First-principles data

α-cristobalite SiO2(101) with 4.9 single silanols per nm², N atom (in a molecule with no bond to the surface; bonded to 2 C and Si; accepting an H bond from O) of intact adsorbed trimethyl(pyrrolidino)silane, coverage 0.61 per nm²; HSE06 ΔSCF on r2SCAN+rVV10 geometries (remark: its lab check passed, but had no case like this); EB(N 1s) (adsorbate-free surface E_vac = 0, calibrated to one experimental line): 404.16 eV
LaPt (space group No. 63), r2SCAN-optimized geometry with lattice parameters a < c < b; LAK + Boltzmann transport with a constant mean free path (remark: the same calculation in r2SCAN missed its lab check); ordinary low-field Hall coefficient RH for B ∥ a at 295 K (negative for electrons): -1.94 ×10⁻¹⁰ m³/C; 295 K ordinary Hall coeff. (low field, B along b, − for electrons, + for holes): -0.540 ×10⁻¹⁰ m³/C; normal Hall coefficient at 295 K in a weak magnetic field parallel to c (negative for n-type conduction): -0.665 ×10⁻¹⁰ m³/C; ordinary RH at 295 K (low-field limit, directional average, negative if electron-like): -1.05 ×10⁻¹⁰ m³/C
diffusion of the Mo self-interstitial along the coincidence interface of tetragonal MoSi2(110) with TiN(001), surface cell ratio 6:12, misorientation 1.7°, ε1 = 2.7% and ε2 = -3.8% in TiN; r2SCAN meta-GGA (remark: this method missed its lab check; an idealized interface; the defect's lowest form includes an antisite, and might come apart); energy of the defect at the boundary minus that of the same defect in bulk MoSi2: -6.86 eV
adsorption system of SF4 on hydroxylated ZrO2(-111) (monoclinic phase), 4.5 bridging OH nm^-2, molecular adsorbate, areal density 0.75 nm⁻²; ωB97M-V//r2SCAN+rVV10 (remark: not checked against measurements; at best metastable, as a reacted form is lower in r2SCAN+rVV10); E_slab+ads − E_slab − E_ads,free: -0.91 eV
amorphous HfO2 with 6.7 OH per nm², then modified (OH replaced by F: 0.8 per nm²), recoil ejection of F from the surface, PKA: outermost F with 1 F–Hf bond to the surface, direction: outward normal, cell: 1.19 nm², temperature: 0 K; RPBE on r2SCAN geometries (remark: not checked against measurements; a learned potential made the glass); neutral F removal energy at frozen geometry: 7.03 eV
the bcc W(110) / 3 atomic planes of N-terminated rock-salt TiN(111) / bcc W(110) junction, listed from the bottom up, matched at 10:9:10 surface cells, strained by up to 1.3%, close-packed rows parallel; r2SCAN meta-GGA (remark: an idealized interface); net Bader charge of the lower W normalized to interface area: 10.4 e/nm²; net Bader charge of the TiN normalised by interface area: -20.9 e/nm²; areal Bader charge density of the top W: 10.4 e/nm²
single palladium atom on the (110) face of platinum; transition-state theory on RPBE with PBEsol's prefactor (remark: the same calculation in r2SCAN+rVV10 missed its lab check on barriers); surface-diffusion hop rate per path, second-lowest-barrier direction, 25 °C: 4.6e-07 s⁻¹; surface-diffusion hop rate per path, second-lowest-barrier direction, 100 °C: 0.0027 s⁻¹; surface-diffusion hop rate per path, second-lowest-barrier direction, 250 °C: 55 s⁻¹; surface-diffusion hop rate per path, second-lowest-barrier direction, 400 °C: 13000 s⁻¹
orthorhombic (Pca2_1) Hf0.5Zr0.5O2(111) ferroelectric capacitor with Ru(0001) electrodes at zero bias, 6 cation planes thick, ordered alloy, hcp Ru strained to fit the film, abrupt single-domain model, polarization counted from cubic fluorite, with 1/2 H added for each outermost cation at its top interface; PBEsol on r2SCAN+rVV10 geometries (remark: not checked against measurements); ΔΦBn (mean of top and bottom interfaces, up minus down polarization): -0.06 eV; energy difference between polarization states (up minus down): -0.20 J/m^2
gas-phase dissociation TiCp2 → TiCp + Cp; PBE0-D3(BJ)//ωB97X-D3(BJ) (remark: not checked against measurements; a ground state's spin is unsure); BDE at 0 K: 4.73 eV
fcc cesium, crystal structure from r2SCAN; r2SCAN meta-GGA; resistivity–mean free path product, constant-λ approximation: 31.6 ×10⁻¹⁶ Ω m²
the reaction MoO2Br2(g) + 2/9 (CH3)3CNH2(g) → Mo(s) + 8/9 CO2(g) + 1/9 N2(g) + 2 HBr(g) + 2/9 H2O(g); ωB97M(2) with measured sublimation enthalpies (remark: the same calculation in ωB97M-V missed its lab check); 298 K reaction enthalpy: 1.12 eV
Ru(Me-amd)2(CO)2 adsorbed on Ru(0001), Me-amd: N,N'-dimethylacetamidinate; detailed balance with unit sticking on r2SCAN+rVV10//rev-vdW-DF2 (remark: the same calculation in rev-vdW-DF2 missed its lab check on binding energies); log10 of the desorption rate constant in s⁻¹ at 200 °C: -22.0; log10 of the desorption rate constant in s⁻¹ at 300 °C: -14.0; log10 of the desorption rate constant in s⁻¹ at 400 °C: -8.4